First-principles data

With GGA-PBEsol, we obtain for a (001) slab of tetragonal magnesium iron oxide (MgFe2O3) in No. 139 (slab thickness = 6.4 Å) a nearest-neighbor distance averaged over all atoms of 2.100 Å, a film thickness t from the outermost nuclear positions of 4.291 Å and a closest atom–atom distance of 2.100 Å.

With GGA-PBEsol, we obtain for the (11-20) surface of WMo2N3 in P-6m2 (5.7 Å film) a nearest-neighbor distance averaged over all atoms of 2.071 Å, a film thickness t from the outermost nuclear positions of 4.114 Å and a closest atom–atom distance of 2.038 Å.

Calculations on a (101) slab of tetragonal hafnium germanide (Hf2Ge) in No. 140 (slab thickness = 8.2 Å) with GGA-PBEsol yield a nearest-neighbor distance averaged over all atoms of 2.746 Å, a film thickness t from the outermost nuclear positions of 6.595 Å and a closest atom–atom distance of 2.645 Å.

With GGA-PBEsol, we obtain for a (010) slab of monoclinic hafnium molybdenum arsenide (HfMoAs4) in No. 8 (slab thickness = 6.7 Å) a nearest-neighbor distance averaged over all atoms of 2.535 Å, a film thickness t from the outermost nuclear positions of 5.276 Å and a closest atom–atom distance of 2.446 Å.

Calculations on a (100) slab of tetragonal Ag2IBr in No. 129 (slab thickness = 4.3 Å) with GGA-PBE yield a nearest-neighbor distance averaged over all atoms of 2.716 Å, a film thickness t from the outermost nuclear positions of 4.583 Å and a closest atom–atom distance of 2.613 Å.

With r²SCAN, we obtain for a (010) slab of monoclinic In2AlP2As in No. 8 (slab thickness = 8.2 Å) a nearest-neighbor distance averaged over all atoms of 2.425 Å, a film thickness t from the outermost nuclear positions of 6.855 Å and a closest atom–atom distance of 2.316 Å.

With LDA, we obtain for a (11-20) slab of rhombohedral InAlPAs in No. 160 (slab thickness = 8.1 Å) a nearest-neighbor distance averaged over all atoms of 2.400 Å, a film thickness t from the outermost nuclear positions of 6.665 Å and a closest atom–atom distance of 2.315 Å.

Calculations on a (100) slab of orthorhombic cobalt nickel boride (CoNiB2) in No. 31 (slab thickness = 8.9 Å) with GGA-PBEsol yield a nearest-neighbor distance averaged over all atoms of 1.922 Å, a film thickness t from the outermost nuclear positions of 7.378 Å and a closest atom–atom distance of 1.774 Å.

Calculations on a sheet of trigonal cobalt iodide (CoI2) in No. 164 (4L) with rev-vdW-DF2 yield a nearest-neighbor distance averaged over all atoms of 2.651 Å, a z_max − z_min of the atomic positions of 21.68 Å and an avg. interlayer spacing of 6.258 Å.

With GGA-PBEsol, we obtain for a sheet of Hf2Sn2Se4Te3S a nearest-neighbor distance averaged over all atoms of 2.682 Å, a z_max − z_min of the atomic positions of 3.397 Å, an a of 7.490 Å, a b of 13.70 Å and a mean nearest-neighbour (NN) distance of tin for a coordination number of 6 of 2.813 Å.

Calculations on a (110) slab of orthorhombic Hg2SeTe in No. 26 (slab thickness = 3.9 Å) with GGA-PBEsol yield a nearest-neighbor distance averaged over all atoms of 2.636 Å, a film thickness t from the outermost nuclear positions of 2.197 Å and a closest atom–atom distance of 2.587 Å.

With LDA, we obtain for the (010) surface of ZrTiSi2 in Pmc21 (5.1 Å film) a nearest-neighbor distance averaged over all atoms of 2.489 Å, a film thickness t from the outermost nuclear positions of 4.173 Å and a closest atom–atom distance of 2.372 Å.

Calculations on the (001) surface of Pd in Fm-3m (9.7 Å film) with GGA-PBEsol yield a nearest-neighbor distance averaged over all atoms of 2.720 Å, a film thickness t from the outermost nuclear positions of 7.668 Å and a closest atom–atom distance of 2.717 Å.

Calculations on a (10-10) slab of hexagonal molybdenum carbide (MoC) in No. 194 (slab thickness = 5.0 Å) with GGA-PBE yield a nearest-neighbor distance averaged over all atoms of 2.104 Å, a film thickness t from the outermost nuclear positions of 3.724 Å and a closest atom–atom distance of 2.091 Å.

Calculations on a (100) slab of orthorhombic TiSiO4 in No. 31 (slab thickness = 8.4 Å) with GGA-PBEsol yield a nearest-neighbor distance averaged over all atoms of 1.731 Å, a film thickness t from the outermost nuclear positions of 7.434 Å and a closest atom–atom distance of 1.640 Å.

With GGA-PBE, we obtain for a (10-11) slab of rhombohedral GeSb2Te4 (slab thickness = 3.7 Å) a nearest-neighbor distance averaged over all atoms of 2.918 Å, a film thickness t from the outermost nuclear positions of 3.944 Å and a closest atom–atom distance of 2.875 Å.